DFT results

formula, space group, method, r2SCAN+U frequency of the lowest zone-center optical mode (imaginary reported as negative) [cm^-1], "ω_max(Γ) (r2SCAN+U, no LO-TO splitting) [cm^-1]", "lowest vibrational frequency among modes that double the unit cell (r2SCAN with Hubbard U, negative for an unstable mode) [cm^-1]", r2SCAN+U most negative phonon frequency (0 if no imaginary modes) [cm^-1], upper limit of the r²SCAN+U phonon spectrum [cm^-1], centroid of the r2SCAN+U phonon DOS [cm^-1]
CuFeO₃, "R-3, no. 148", "r²SCAN+U, harmonic", 184, 602, 130, 0, 612, 357